Computed values

MnFeNi5Ga [Amm2, #38] by DFT (PBEsol) -> average nearest-neighbor distance 2.462 angstrom, lattice constant a 4.090 angstrom, unit-cell parameter b 4.988 angstrom, c-axis length 8.620 angstrom, avg. distance from Fe to its 12 NNs 2.498 angstrom, avg. distance from Ni to its 12 NNs 2.494 angstrom
Pb3CdTe4 [R-3m], (11-20) surface, 4.5 Å film by r2SCAN meta-GGA -> average nearest-neighbor distance 2.964 angstrom, geometric slab thickness excluding atomic radii 2.592 angstrom, smallest interatomic separation 2.895 angstrom
Mg3TaPd4 [P4/mmm], (110) surface, 10.3 Å film by r2SCAN meta-GGA -> average nearest-neighbor distance 2.694 angstrom, geometric slab thickness excluding atomic radii 8.932 angstrom, smallest interatomic separation 2.631 angstrom
Mn2ZnC [R-3m, #166], (11-20)-oriented surface, t_film = 7.0 Å by DFT (PBEsol) -> average nearest-neighbor distance 2.051 angstrom, geometric slab thickness excluding atomic radii 5.688 angstrom, smallest interatomic separation 1.859 angstrom